Crystal & Case & Method & Remark & Result \\
\hline
bare monoclinic-phase HfO$_2$ ($\bar{1}$11) substrate & F atom (bonded to B) of intact adsorbed BF3, adsorbed at a surface density of 0.76 × 10¹⁴ per cm² & r2SCAN ΔSCF on r2SCAN+rVV10 geometries & not checked against measurements & E$_B$(F 1s) − E$_B$(F 1s, F bonded to B in BF$_3$ gas) -3.52 eV; initial-state contribution to the F 1s core-level shift relative to F bonded to B in gas-phase BF$_3$ -2.00 eV; screening contribution to the F 1s binding energy shift with respect to F bound to B in gaseous BF$_3$ -1.52 eV \\
bare (100)-oriented silicon surface with asymmetric dimers in a primitive (2×2) pattern & F atom (bonded to Ta, and to Si of the surface) of intact adsorbed TaF5, adsorbed at a surface density of 0.85 × 10¹⁴ per cm² & HSE06 ΔSCF on r2SCAN+rVV10 geometries & not checked against measurements; partly dissociated, with a bond stretched by over 18% & E$_B$(F 1s) minus mean E$_B$ of the 5 F bonded to Ta in gaseous TaF$_5$ -1.94 eV \\
bare a-Al$_2$O$_3$ & F atom (in F5W; bonded to W, and to Al of the surface; F-W 2.12 Å, F-surface Al 1.78 Å) of reacted WF6 (split into F5W (on Al and O) and F (on Al)), adsorbed at a surface density of 0.90 × 10¹⁴ per cm² & r2SCAN ΔSCF on r2SCAN+rVV10 geometries & not checked against measurements; one small patch, and a learned potential made the glass; other products may be lower; less sure, as electrons probably drifted into a level that the hole pulls down & E$_B$(F 1s) − E$_B$(F 1s, F bonded to W in WF$_6$ gas) -0.71 eV; screening contribution to the F 1s binding energy shift with respect to F bound to W in gaseous WF$_6$ -0.55 eV \\
Ge(100)-(2×1) with two H atoms per dimer, one at each end & F atom (bonded to Ge of the surface; F-surface Ge 1.80 Å) of reacted XeF2 (split into Xe (with no bond to the surface) and 2 × F (on Ge)), adsorbed at a surface density of 0.78 × 10¹⁴ per cm² & PBEsol ΔSCF on r2SCAN+rVV10 geometries & not checked against measurements; other products may be lower & E$_B$(F 1s) − E$_B$(F 1s, F bonded to Xe in XeF$_2$ gas) -2.87 eV \\